amorphous In-Ga-Zn oxide (In:Ga:Zn = 4:1:1), O atom (bonded to 2 In, 1 Ga and 1 Zn; 2.77 Å from the defect) at an O vacancy with one H 4.2 Å away (charge -1; as H on metal; the missing O was bonded to 1 In and 2 Ga; the metals nearest to the vacant site are Zn at 1.7 Å, In at 1.8 Å, In at 2.3 Å, In at 2.4 Å and Ga at 3.5 Å); r2SCAN meta-GGA (remark: not checked against measurements; a learned potential made the glass; metals trap two of the electrons, and in HSE06 such forms are almost never as stable as charge +1; without the cell's charged background, about 0.2 eV higher per unit of positive charge; with the core hole its sign may differ); initial-state ΔBE(O 1s) vs. the O mean in the defect-free film: 0.04 eV; initial-state ΔBE(O 1s) vs. the same atom without the defect: 0.15 eV
amorphous In-Ga-O with In:Ga = 1:5, O atom (bonded to 2 In and 1 Ga; 2.56 Å from the defect) at interstitial H (charge +1; as a hydroxyl; nearest metals Ga at 2.3 Å, In at 2.6 Å, Ga at 2.7 Å, In at 2.9 Å and In at 2.9 Å); r2SCAN meta-GGA (remark: not checked against measurements; a learned potential made the glass; without the cell's charged background, about 0.2 eV higher per unit of positive charge; with the core hole its sign may differ); initial-state ΔBE(O 1s) vs. the O mean in the defect-free film: 0.15 eV; initial-state ΔBE(O 1s) vs. the same atom without the defect: 0.24 eV